{"compound": "Heusler Ni2MnSn", "method": "r2SCAN meta-GGA", "bulk modulus [GPa]": 153}
{"compound": "YMg11In", "space_group": "No. 12", "method": "r2SCAN meta-GGA", "product of resistivity and electron mean free path along the least favourable axis [×10⁻¹⁶ Ω m²]": 24.8}